Computed values

## yttrium scandium indium nitride YSc$_2$InN$_4$ [Pmmm, #47]
PET-OMat-S (machine-learned potential) results
bulk modulus B$_0$: 170 GPa